formula; case; functional; remark; result
α-cristobalite SiO2(101) with 4.9 F per nm²; ligand transfer F* + SnCl4 → Cl* + SnFCl3, which hands Cl to a top Si atom (originally bonded to 3 O and 1 F), 1.63 nm² cell; transition-state theory on r2SCAN+rVV10; this method missed its lab check on barriers; "log10 of the rate of crossing the barrier in s⁻¹ (from the gas at 1 Torr, per free site, 150 °C) -13.6; log10 of the rate of crossing the barrier in s⁻¹ (from the gas at 1 Torr, per free site, 250 °C) -11.0; log10 of the rate of crossing the barrier in s⁻¹ (from the gas at 1 Torr, per free site, 350 °C) -9.1; log10 of the rate constant of crossing the barrier in s⁻¹ (from the adsorbed state, 150 °C) -6.2; log10 of the rate constant of crossing the barrier in s⁻¹ (from the adsorbed state, 250 °C) -2.8; log10 of the rate constant of crossing the barrier in s⁻¹ (from the adsorbed state, 350 °C) -0.6"
clean Ge(001) 2×1; reaction SnH4(g) → SnH3* + H* (dissociative adsorption) at the two atoms of one dimer (bare Ge and bare Ge), cell cross-section 2.56 nm² parallel to the surface; transition-state theory on r2SCAN+rVV10; "this method missed its lab check on barriers; a barrierless path may exist"; "log10 of the rate of crossing the barrier in s⁻¹ (from the gas at 1 Torr, per free site, 500 °C) 4.4; log10 of the rate constant of crossing the barrier in s⁻¹ (from the adsorbed state, 300 °C) 10.8; log10 of the rate constant of crossing the barrier in s⁻¹ (from the adsorbed state, 400 °C) 11.0; log10 of the rate constant of crossing the barrier in s⁻¹ (from the adsorbed state, 500 °C) 11.1"
H-covered Si(111) with one adatom bound to each topmost Si; etch step (*Si)3Si(CH3) + HF(g) → (*Si)2SiF(CH3) + *SiH (HF breaking the Si-Si back bond), computational cell spanning 1.15 nm² in the surface plane; transition-state theory on r2SCAN+rVV10; "this method missed its lab check on barriers; a lower path may exist"; "log10 of the rate of crossing the barrier in s⁻¹ (from the gas at 1 Torr, per free site, 25 °C) -26.2; log10 of the rate of crossing the barrier in s⁻¹ (from the gas at 1 Torr, per free site, 250 °C) -13.7; log10 of the rate of crossing the barrier in s⁻¹ (from the gas at 1 Torr, per free site, 600 °C) -6.9; log10 of the rate constant of crossing the barrier in s⁻¹ (from the adsorbed state, 25 °C) -20.2; log10 of the rate constant of crossing the barrier in s⁻¹ (from the adsorbed state, 250 °C) -6.7"
otherwise bare GaN(10-10); "reaction GeH4(g) + NH2* → NH(GeH3)* + H2(g) (exchange with a surface group; the two bonds swap partners) at a surface Ga atom, with an H-terminated N neighbour, 1.32 nm² supercell"; transition-state theory on HSE06-D3(BJ)//r2SCAN+rVV10; not checked against measurements; "log10 of the rate of crossing the barrier in s⁻¹ (from the gas at 1 Torr, per free site, 700 °C) 2.7; log10 of the rate of crossing the barrier in s⁻¹ (from the gas at 1 Torr, per free site, 900 °C) 2.6; log10 of the rate of crossing the barrier in s⁻¹ (from the gas at 1 Torr, per free site, 1100 °C) 2.6; log10 of the rate constant of crossing the barrier in s⁻¹ (from an intermediate, 700 °C) 8.2; log10 of the rate constant of crossing the barrier in s⁻¹ (from an intermediate, 900 °C) 9.1; log10 of the rate constant of crossing the barrier in s⁻¹ (from an intermediate, 1100 °C) 9.7"
Si0.5Ge0.5(100), with OH on each dimer's Si and H on its Ge, on alternate sides of the row; etch step (*GeH)(*Si)2Si(OH) + HF(g) → (*GeH)(*Si)SiF(OH) + *SiH (HF breaking the Si-Si back bond), at a site where one Si atom starts bonded to O at 1.66, Si at 2.35, Si at 2.37, Ge at 2.47 Å, 1.22 nm² cell; transition-state theory on ωB97M-V//r2SCAN+rVV10 with a CCSD(T) cluster correction; "r2SCAN+rVV10 missed its lab check on barriers; one random arrangement of the alloy"; "log10 of the rate of crossing the barrier in s⁻¹ (from the gas at 1 Torr, per free site, 25 °C) -19.1; log10 of the rate of crossing the barrier in s⁻¹ (from the gas at 1 Torr, per free site, 250 °C) -9.7; log10 of the rate of crossing the barrier in s⁻¹ (from the gas at 1 Torr, per free site, 600 °C) -4.6; log10 of the rate constant of crossing the barrier in s⁻¹ (from the adsorbed state, 25 °C) -19.0; log10 of the rate constant of crossing the barrier in s⁻¹ (from the adsorbed state, 250 °C) -5.4; log10 of the rate constant of crossing the barrier in s⁻¹ (from the adsorbed state, 600 °C) 1.9"
H-covered InN(0001) surface with (2×2) periodicity and N adatoms; "reaction Zn(C2H5)2(g) + H* → ZnC2H5* + C2H6(g) (exchange with a surface group; the molecule's C atom bonds to the surface group's H atom, and the rest of the molecule stays on the surface) at a surface N adatom, cell cross-section 1.30 nm² parallel to the surface"; transition-state theory on HSE06-D3(BJ)//r2SCAN+rVV10; "not checked against measurements; a barrierless path may exist; a higher saddle may lie on the way"; "log10 of the rate of crossing the barrier in s⁻¹ (from the gas at 1 Torr, per free site, 400 °C) 1.6; log10 of the rate of crossing the barrier in s⁻¹ (from the gas at 1 Torr, per free site, 550 °C) 1.4; log10 of the rate of crossing the barrier in s⁻¹ (from the gas at 1 Torr, per free site, 700 °C) 1.3; log10 of the rate constant of crossing the barrier in s⁻¹ (from an intermediate, 400 °C) 0.3; log10 of the rate constant of crossing the barrier in s⁻¹ (from an intermediate, 550 °C) 2.6; log10 of the rate constant of crossing the barrier in s⁻¹ (from an intermediate, 700 °C) 4.2"
hydroxylated α-Al2O3(0001) slab carrying 15.3 bridging OH groups per square nanometre; reaction O-H* + InCp → O-In* + CpH (first ligand exchange), calculated in a cell of 1.37 square nanometers; transition-state theory on r2SCAN+rVV10; this method missed its lab check on barriers; "log10 of the rate of crossing the barrier in s⁻¹ (from the gas at 1 Torr, per free site, 100 °C) -6.5; log10 of the rate of crossing the barrier in s⁻¹ (from the gas at 1 Torr, per free site, 200 °C) -4.8; log10 of the rate of crossing the barrier in s⁻¹ (from the gas at 1 Torr, per free site, 300 °C) -3.6; log10 of the rate of crossing the barrier in s⁻¹ (from the gas at 1 Torr, per free site, 400 °C) -2.8; log10 of the rate constant of crossing the barrier in s⁻¹ (from the adsorbed state, 100 °C) -2.1; log10 of the rate constant of crossing the barrier in s⁻¹ (from the adsorbed state, 200 °C) 1.0"